Simulation summary

At the DFT-LDA level, monoclinic vanadium tin sulfide (VSnS₄) [P2/m] shows a mean density of states in a window of roughly ±0.2 eV centred on EF of 0.466 states/eV per atom, a spin polarisation of the electronic states near the Fermi level of 48.23 % and a maximum site-projected spin moment of 0.835 μ_B.
At the DFT-LDA level, orthorhombic TaWGe₂Si₂ [Amm2] shows a mean density of states in a window of roughly ±0.2 eV centred on EF of 0.253 states/eV per atom.
At the DFT (PBEsol) level, orthorhombic Pd-Au-Sn compound PdAuSn₈ [C222] ((100) biaxial strain, ε = +3%) (remark: doubtful) shows a mean density of states in a window of roughly ±0.2 eV centred on EF of 0.426 states/eV per atom.
According to PBE+rVV10L, orthorhombic lead strontium copper oxide (PbSrCuO₃) [Imm2] (using the BaSrCuO₃ cell parameters) has a mean density of states in a window of roughly ±0.2 eV centred on EF of 0.125 states/eV per atom.
At the MS2 level, Ge2Si3C3Sn2 [P3m1] shows a mean density of states in a window of roughly ±0.2 eV centred on EF of 0.078 states/eV per atom.
In experiments on Pd (Fm-3m), the plasma energy is 5.5 eV. At the DFT (PBEsol) level, Pd [Fm-3m] shows a mean density of states in a window of roughly ±0.2 eV centred on EF of 2.259 states/eV per atom, an average Fermi velocity of 2.789 10⁵ m/s, a free-carrier plasma energy averaged over all directions of 7.082 eV and a mean ρ0 × λ over crystal directions of 4.275 10⁻¹⁶ Ω m².
At the PBE+D3(BJ) level, monoclinic InAlNSb [Pm] shows a mean density of states in a window of roughly ±0.2 eV centred on EF of 0.288 states/eV per atom.
According to r²SCAN+rVV10, nisbite (NiSb₂) ((010) biaxial strain, ε = -1.6%) has a mean density of states in a window of roughly ±0.2 eV centred on EF of 0.385 states/eV per atom.
At the revTPSS level, tetragonal Zr-Cd compound ZrCd₃ [I4/mmm] shows a mean density of states in a window of roughly ±0.2 eV centred on EF of 0.467 states/eV per atom.
At the DFT (PBE) level, La2VMoN4 [P-6m2] (+3% biaxial strain in the (0001) plane) shows a mean density of states in a window of roughly ±0.2 eV centred on EF of 0.444 states/eV per atom, a strain energy Es of 13.68 meV per atom and an average in-plane normal stress (+ tensile, − compressive) of 5.463 GPa.
At the DFT (PBEsol) level, trigonal iridium platinum oxide (IrPtO₄) [P3̄m1] shows a mean density of states in a window of roughly ±0.2 eV centred on EF of 0.435 states/eV per atom.
At the rev-vdW-DF2 level, 1T-TiSe₂ (at p = 6 GPa) shows a mean density of states in a window of roughly ±0.2 eV centred on EF of 0.333 states/eV per atom and an average Fermi velocity of 4.546 10⁵ m/s.
At the DFT (PBE) level, famatinite-type Cu₃SbSe₄ ((001) biaxial strain, ε∥ = +3%, ε⊥ = 0) shows a mean density of states in a window of roughly ±0.2 eV centred on EF of 0.522 states/eV per atom, a strain energy Es of 15.77 meV per atom and an average in-plane normal stress (+ tensile, − compressive) of 3.140 GPa.
According to DFT (PBE), tetragonal Ni-Hg-Pb compound NiHgPb₄ [I422] has a mean density of states in a window of roughly ±0.2 eV centred on EF of 0.507 states/eV per atom.
At the r2SCAN meta-GGA level, orthorhombic gallium vanadium sulfide (GaVS₄) [Cmmm] (remark: doubtful) shows a mean density of states in a window of roughly ±0.2 eV centred on EF of 0.319 states/eV per atom.
According to DFT-LDA, hcp Pt [P6₃/mmc] has a mean density of states in a window of roughly ±0.2 eV centred on EF of 1.708 states/eV per atom.
According to DFT (PBEsol), TiPt3Si3Ge [Pm] (-1% uniaxial strain along [010]) has a mean density of states in a window of roughly ±0.2 eV centred on EF of 0.557 states/eV per atom, a strain energy Es of 0.552 meV per atom and a uniaxial normal stress (compression negative) of -1.060 GPa.
At the r²SCAN+D3(BJ) level, orthorhombic barium copper oxide (BaCu₃O₄) [Cmmm] ((001) biaxial strain, ε∥ = +3%, ε⊥ = 0) shows a mean density of states in a window of roughly ±0.2 eV centred on EF of 0.393 states/eV per atom.
At the SCAN level, tetragonal mercury lead phosphide (Hg₂PbP₂) [P4̄m2] shows a mean density of states in a window of roughly ±0.2 eV centred on EF of 0.432 states/eV per atom.
According to rVV10, TiMoTe4 [P-6m2] (+1.2% biaxial strain in the (0001) plane) has a mean density of states in a window of roughly ±0.2 eV centred on EF of 0.314 states/eV per atom, a strain energy Es of 2.599 meV per atom and an average in-plane normal stress (+ tensile, − compressive) of 1.319 GPa.
At the optB88-vdW level, NaCl-type HfC ((110) biaxial strain, ε∥ = +1%, ε⊥ = 0) shows a mean density of states in a window of roughly ±0.2 eV centred on EF of 0.141 states/eV per atom, a strain energy Es of 4.516 meV per atom and an average in-plane normal stress (+ tensile, − compressive) of 5.594 GPa.
According to DFT (PBEsol), rhombohedral titanium vanadium nitride (Ti₄VN₅) [R3̄m] has a mean density of states in a window of roughly ±0.2 eV centred on EF of 0.448 states/eV per atom.
At the optB88-vdW level, orthorhombic lanthanum yttrium platinum silicide (LaYPt₄Si₄) [Cmmm] (ε_[100] = +0.5%, uniaxial) shows a mean density of states in a window of roughly ±0.2 eV centred on EF of 0.360 states/eV per atom.
At the r2SCAN meta-GGA level, gamma-MoC shows a mean density of states in a window of roughly ±0.2 eV centred on EF of 0.196 states/eV per atom, an average Fermi velocity of 5.791 10⁵ m/s, a shear modulus (VRH average) of 255.6 GPa, an E_VRH of 621.5 GPa, a C11 of 650.5 GPa and a C12 of 219.8 GPa.
According to DFT (PBEsol), tetragonal Ce-Ag-Ga compound CeAg₂Ga₂ [I4/mmm] (using the CeIr₂Ga₂ cell parameters) (remark: doubtful) has a mean density of states in a window of roughly ±0.2 eV centred on EF of 1.228 states/eV per atom and a spin polarisation of the electronic states near the Fermi level of 37.04 %.
At the LAK level, rhombohedral BiSbSe₃ [R3m] (at p = 8 GPa) shows a mean density of states in a window of roughly ±0.2 eV centred on EF of 0.097 states/eV per atom.
At the r2SCAN meta-GGA level, trigonal Sn₂C₃Si₃ [P3m1] shows a mean density of states in a window of roughly ±0.2 eV centred on EF of 0.202 states/eV per atom.
According to DFT-LDA, NiAl3 [C2/m] has a mean density of states in a window of roughly ±0.2 eV centred on EF of 0.464 states/eV per atom.
At the DFT (PBE) level, orthorhombic vanadium tantalum oxide (VTaO₄) [Cmmm] ((100) biaxial strain, ε = -0.5%) shows a mean density of states in a window of roughly ±0.2 eV centred on EF of 0.504 states/eV per atom, a spin polarisation of the electronic states near the Fermi level of 92.74 %, a maximum site-projected spin moment of 1.739 μ_B, a strain energy Es of 0.914 meV per atom and an average in-plane normal stress (+ tensile, − compressive) of -2.415 GPa.
According to rSCAN, orthorhombic Ga₂B₂N₃Sb [Amm2] (using the Al₂B₂N₃Sb cell parameters) has a mean density of states in a window of roughly ±0.2 eV centred on EF of 0.204 states/eV per atom.
At the DFT-LDA level, Lu4IrAuAg2 [R-3m] (-1.2% uniaxial strain along [0001]) shows a mean density of states in a window of roughly ±0.2 eV centred on EF of 0.566 states/eV per atom.
At the r2SCAN meta-GGA level, hexagonal nickel molybdenum phosphide (NiMoP₂) [P6₃/mmc] (ε_[0001] = +2.4%, uniaxial) shows a mean density of states in a window of roughly ±0.2 eV centred on EF of 0.271 states/eV per atom, a strain energy Es of 6.089 meV per atom and a uniaxial normal stress (compression negative) of 5.971 GPa.